monoclinic Mg2MoO8W (space group C2) was studied in GGA-PBE, where its atomic volume equals 13.2 A^3/atom.

Within GGA-PBE, a (10-10) slab of wurtzite zinc telluride (space group P63mc) (3.8 Å thick) is found to have an ionization potential of 5.42 eV. In the lab, ZnTe (F-43m) shows an ionisation energy of 5.79 eV.

A (001) slab of tetragonal NZr2 (space group P42/mnm) (6.6 Å thick) was studied in r²SCAN+rVV10, where its average DOS within approximately ±0.2 eV of the Fermi level equals 0.813 states/eV per atom.

A (010) slab of monoclinic ordered AlP0.75As0.25 (space group Cm) (9.8 Å thick) was studied in PBE+D3(BJ), where its ionization potential equals 5.61 eV.

A (100) slab of tetragonal aluminium phosphate (AlPO4) (space group I-4) (10.1 Å thick) was studied in PBE+D3(BJ), where its ionization potential equals 8.40 eV.

monoclinic lanthanum yttrium oxide (LaYO3) (space group P21/m) was studied in DFT-LDA, where its unit-cell parameter a equals 5.780 Å, its b lattice parameter equals 3.737 Å, its c equals 6.576 Å, its theoretical density equals 6.449 g/cc, its average nearest-neighbor distance equals 2.259 Å and its angle between the a and c axes of the conventional cell equals 90.56 degrees.

A (101) slab of tetragonal barium manganese arsenide (BaMn2As2) (space group I4/mmm) (11.2 Å thick) was studied in GGA-PBE (remark: not the ground state), where its average nearest-neighbor distance equals 2.570 Å, its film thickness measured between the outermost atomic centers equals 10.22 Å and its shortest interatomic distance d_min equals 2.348 Å.

Within PBEsol+D3, romarchite (stannous oxide) is found to have a calculated energy gap of 0.00 eV. Experimentally, it has a band gap of 0.7 eV.

Within GGA-PBE, a (110) slab of monoclinic Sb2Sn2Ti3 (space group C2/m) (8.0 Å thick) is found to have an average DOS within approximately ±0.2 eV of the Fermi level of 0.933 states/eV per atom.

Within PBEsol+D3(BJ), a sheet of Bi6Sb2Se11S (remark: doubtful: it includes the strain energy of another functional's geometry) is found to have a mixing enthalpy ΔH_mix with respect to Bi3SbSe6 and Bi3SbS6 in the same 2D structure of 3.335 meV atom⁻¹.

An ultrathin sheet of tetragonal O2PbSn (space group P4mm) (2L) was studied in rev-vdW-DF2, where its cleavage energy Ecl equals 0.56 J m-2.

Pt5Rh3 (space group I4/mmm) was studied in GGA-PBEsol, where its average DOS within approximately ±0.4 eV of the Fermi level equals 1.572 states/eV per atom.

Within rigid-ion Morse (force field), MgZnSnSiO6 (space group R3) is found to have an elastic modulus C44 of 41.79 GPa, a frequency of the highest optical mode at Γ in the computed cell of 834.2 cm-1, an energy of mixing ΔE_mix (reference states: MgZnSn2O6 and MgZnSi2O6, both in space group R3) of 29.97 meV atom⁻¹, a Hill-averaged Poisson ratio of 0.308, a longitudinal wave speed cL in a polycrystal of 6.734 km/s and a transverse sound velocity vt of the polycrystalline aggregate of 3.549 km/s.

Al_Si (site 1 of 3) in trigonal C4Si3Ti (space group P3m1) (1 in every 12 substituted) was studied in GGA-PBE, where its substitutional energy equals 1.57 eV.

Within HSE06@PBE, a (11-20) slab of trigonal ordered InP0.5As0.5 (space group P3m1) (8.4 Å thick) is found to have an ionization potential of 5.58 eV.

CoNiSn4 (space group P4/mmm) was studied in DFT-LDA, where its average DOS within approximately ±0.4 eV of the Fermi level equals 0.430 states/eV per atom.